Compound, Space group, Theory, Formation energy [eV per atom]
Sr2BC2N2(CN), "R3m, no. 160", r2SCAN meta-GGA, -0.39
Ruddlesden-Popper Sr2HfO4, -, r²SCAN+rVV10, -3.49
K3Cu2AuTe3, P63/mmc, DFT (PBE), -0.61
Tl3Al2F9, "R3m, no. 160", r2SCAN meta-GGA, -3.04
CdNi(CN)2, "P31m, no. 157", r²SCAN+rVV10, 0.34
M'-GdTaO4, -, r²SCAN+rVV10, -3.57
Pr5CuBi3, P63/mcm, r2SCAN meta-GGA, -0.84
TaZn5Ga3, "Cmcm, no. 63", r2SCAN meta-GGA, -0.04
Na2ZnH4, "I-42d, no. 122", r2SCAN meta-GGA, -0.22
LiTl4Cl5, "P4/m, no. 83", r²SCAN+rVV10, -1.36
Ba2GdWO6, "R-3, no. 148", r²SCAN+U, -3.11
VTcCl6, "R3, no. 146", r²SCAN+U, -1.25
Ti2W4Ni3B6, "Immm, no. 71", r2SCAN meta-GGA, -0.60
Cs2LiScBr6, "Fm-3m, no. 225", r2SCAN meta-GGA, -2.01
CsCoFeSe3, "Ama2, no. 40", r²SCAN+rVV10, -0.73
W2FeBe3, "P6_3/mmc, no. 194", DFT (PBE), -0.21